Calculated properties

r²SCAN+rVV10 predicts that the reaction SiCl4 → SiCl3* + Cl* (dissociative adsorption) on bare Al(111) (1.10 nm² cell) has a zero-point energy correction to the activation energy from the adsorbed state of -0.03 eV, a ΔZPE of the transition state relative to the separated reactants of -0.03 eV, a zero-point vibrational contribution to ΔE_ads in the pre-reaction state of 0.01 eV and a ZPE correction to the reaction energy, separated reactants → product of -0.02 eV.